r2SCAN+rVV10 gives TlScTe$_2$ in R$\bar{3}$m (remark: without LO-TO splitting) a highest optical phonon frequency at Γ of 237 1/cm.
DFT (r2SCAN) gives Ni$_5$O$_3$(OH)$_4$ in C2 a calculated E$_g$ of 2.32 eV.